DFT results

1. MoO$_2$Br$_2$(ads) → MoO$_2$Br(ads) + Br(ads) on Mo(110) at a NH precoverage of 7.1 nm⁻², lateral cell area: 1.12 nm²: r2SCAN+rVV10//rev-vdW-DF2 (remark: the same calculation in rev-vdW-DF2 missed its lab check on clean surfaces' barriers; the layer rearranges into a higher form than its reference, and a lower one may exist; the layer has a lower arrangement that the search missed; the search may have missed a lower arrangement of the layer) E$_{TS}$ − E$_{IS}$, with the adsorbed reactant as initial state 0.58 eV
2. decomposition of surface-bound CH$_2$CHCHCH$_2$ to surface-bound CH$_2$CHCCH$_2$ and hydrogen adatom on Ru(10-15): RPBE//rev-vdW-DF2 E$_{TS}$ − E$_{IS}$, with the adsorbed reactant as initial state 1.23 eV, TS energy vs. gas-phase reactant -0.80 eV
3. Si$_2$* → 2 Si* on Rh(211): rev-vdW-DF2 (remark: this method missed its lab check; an adsorbate's atoms are at most weakly bonded to each other; the barrier may be too low, as DFT didn't follow the whole path) E$_{TS}$ − E$_{IS}$, with the adsorbed reactant as initial state 0.53 eV